DFT results

DFT (PBEsol) predicts that Y₂Sc₂GaN₅ (R3m) ((0001) plane strained biaxially by -2%) has a calculated band gap of 0.29 eV.